The reaction OH* + CF3COOH → O2CCF3* + H2O on a-SiO₂ with an OH site density of 4.1 sites/nm² (1.45 nm² slab cell, gas phase at 10 Pa) was studied in transition-state theory on rev-vdW-DF2//r²SCAN+rVV10 (remark: this method missed its lab check on sticking probabilities; one patch of a glass that a learned potential made; the slab has a lower form), where its base-10 logarithm of the per-site net rate in s⁻¹ at 150 °C, assuming no competing reactions equals -4.5, its base-10 logarithm of the per-site net rate in s⁻¹ at 250 °C, assuming no competing reactions equals -4.0, its base-10 logarithm of the per-site net rate in s⁻¹ at 350 °C, assuming no competing reactions equals -3.7 and its base-10 logarithm of the per-site net rate in s⁻¹ at 450 °C, assuming no competing reactions equals -3.5.
Within transition-state theory on rev-vdW-DF2//r²SCAN+rVV10, the ligand transfer O* + SOCl2 → O-SOCl* + Cl*, which hands Cl to a top W atom (originally bonded to 5 O) on bare monoclinic WO3(001) (1.08 nm² cell) (remark: not checked against measurements) is found to have a common logarithm of the reaction frequency per free site in s⁻¹ at 150 °C, gas supplied at 1 Torr of -1.2, a common logarithm of the reaction frequency per free site in s⁻¹ at 250 °C, gas supplied at 1 Torr of -1.0, a common logarithm of the reaction frequency per free site in s⁻¹ at 350 °C, gas supplied at 1 Torr of -0.8, a log10 k (k in s⁻¹) at 150 °C, starting from the adsorbed state of 3.9, a log10 k (k in s⁻¹) at 250 °C, starting from the adsorbed state of 5.5 and a log10 k (k in s⁻¹) at 350 °C, starting from the adsorbed state of 6.6.
gaseous IrO2F2 (name: difluorodioxoiridium) was studied in ωB97M-V//ωB97X-D3(BJ), where its E(cation, optimized) − E(cation, neutral geometry) equals -0.36 eV.
Within scalar-relativistic CCSD(T), an isolated pair of neutral B and Pd atoms (lowest electronic state found, relative to the separate atoms) (remark: not checked against measurements) is found to have an interatomic potential energy U(r) at r = 1 Å of 28.18 eV, an interatomic potential energy U(r) at r = 1.1 Å of 14.69 eV, an interatomic potential energy U(r) at r = 1.2 Å of 6.732 eV, an interatomic potential energy U(r) at r = 1.3 Å of 1.978 eV, an interatomic potential energy U(r) at r = 1.4 Å of -0.857 eV and an interatomic potential energy U(r) at r = 1.5 Å of -2.500 eV.
Within optB88-vdW//rev-vdW-DF2, SiBr₂Cl₂(ads) on TiSi(210) (Si-term., b < c < a) (remark: the same calculation in rev-vdW-DF2 missed its lab check on binding energies) is found to have a Gibbs free energy change on adsorption (harmonic) at 200 °C and 10 Pa of 0.48 eV, a Gibbs free energy change on adsorption (harmonic) at 300 °C and 10 Pa of 0.74 eV and a Gibbs free energy change on adsorption (harmonic) at 400 °C and 10 Pa of 0.99 eV.
Within r²SCAN+rVV10//rev-vdW-DF2, B₆P (space group R-3m, #166) (remark: not checked against measurements) is found to have a ΔH_f(298 K) from α-B(s) and P(s, black), harmonic approximation of -0.322 eV atom⁻¹.
Within PBE0-D3(BJ)//ωB97X-D3(BJ), the gas-phase dissociative ionization e⁻ + ZrCpBr2 → ZrCpBr⁺ + Br + 2 e⁻ (remark: not checked against measurements) is found to have a thermochemical threshold at 0 K of 10.75 eV.
Within HSE06-D3(BJ)//r²SCAN+rVV10, the reaction Si-H* + PCl3 → Si-Cl* + PHCl2 on Si(100)-(2×1):H with one H per dimer atom (1.18 nm² supercell) (remark: not checked against measurements) is found to have an energy of the adsorbed products relative to the separated reactants of -1.07 eV, a reaction energy from the separated reactants to the separated products of -0.67 eV and a desorption energy E_des of the gas-phase product of 0.40 eV.
Within rev-vdW-DF2, a CH₃CH₂CH₂ surface species on ScSi(010) with Sc and Si in the topmost layer (axis lengths c < a < b) (remark: the program warned about an electronic state) is found to have a sum of net atomic Bader charges over the adsorbate of -0.66 e, an adsorption-induced work function shift Δφ for a surface area of 1.16 nm² per adsorbate of -0.06 eV and a maximum harmonic vibrational wavenumber of the adsorbate of 3012 cm-1.
Within r²SCAN, a Ga atom (neighbours O at 1.82, 1.84, 1.87 and 1.88 Å; nearest metal Ga at 3.08 Å; 4.63 Å from the defect) at an O vacancy (charge +1; the missing O was bonded to 3 Ga; nearest metals Ga at 1.8 Å, Ga at 2.1 Å, Ga at 2.6 Å, Ga at 3.1 Å and Ga at 3.1 Å) in amorphous GaZnO_x (Ga/Zn = 5/1) (remark: a learned potential made the glass; this form is never the stable one in HSE06) is found to have a local s spin magnetization inside the PAW sphere of 0.005 electrons, a p component of the local spin magnetization in the PAW sphere of 0.003 electrons and a local d spin magnetization in the PAW sphere of 0.000 electrons.
The reaction MoCl5 → MoCl5* (between the inhibitors) at a full inhibitor layer of acetylacetone (enol) (bound by Hacac → C5H7O2* + ½ H2; 2.7 per nm²) on clean Co(0001) (1.47 nm² supercell) was studied in rev-vdW-DF2//r²SCAN+rVV10 (remark: not checked against measurements; other bonds change too; the inhibitors move aside, over an unknown barrier), where its energy of the adsorbed products relative to the separated reactants equals -1.17 eV.
the aqueous cleavage of the Si-O bond of Si(OH)3-OC2H5 (a cluster model of deposited SiO2) by F⁻ (plus 3 explicit H2O, etchant conc. 1 M, proceeding associatively) was studied in ωB97M-V/SMD//B3LYP-D4 (remark: this method missed its lab check), where its largest free energy barrier at 25 °C measured from the reactants or any preceding minimum equals 74.6 kJ mol⁻¹, its per-bond log10 TST rate (rate in s⁻¹) for 1 M etchant at T = 25 °C equals -0.3 and its log10 of the bimolecular Eyring rate constant per bond (L mol⁻¹ s⁻¹, 25 °C, dilute limit) equals -0.3.